Formula; Symmetry; Functional; Result
MgTa2Ti; P4/mmm; r²SCAN; formation energy from the elements 0.19 eV per atom
K4InI3Br2; C2/m; r²SCAN; "a-axis length 15.39 Å; b 6.904 Å; lattice parameter c 10.90 Å; crystallographic density D_x 3.282 g/cm^3; mean NN distance 3.359 Å; β (conventional cell) 134.8 deg"
ZnHg3S2Te2; R3m; HISS; mean atomic volume 28.3 A^3/atom
Cu2Ga2STe3; C2; HSE06; "a-axis length 12.95 Å; b 5.909 Å; lattice parameter c 5.876 Å; crystallographic density D_x 5.606 g/cm^3; mean NN distance 2.434 Å; β (conventional cell) 116.1 deg"